According to B3LYP-D4/C-PCM, the third transition state in the aqueous cleavage of the Ge-O bond of Ge(OH)3-OSiH3 (a cluster model of SiGe's oxide) by H3PO4 (2 further explicit waters, etchant at 1 mol/L, associative path; at this point: Ge-O breaks) has a germanium–oxygen separation along the bond to the leaving group of 2.431 angstrom and an imaginary frequency magnitude of 68 cm⁻¹.
According to B3LYP-D4/C-PCM, the intermediate in the aqueous cleavage of the Ge-O bond of Ge(OH)3-OH by acid hydrolysis with H3O⁺ (3 further explicit waters, etchant at 1 mol/L, associative path; at this point: adduct) has a germanium–oxygen separation along the bond to the leaving group of 2.039 angstrom.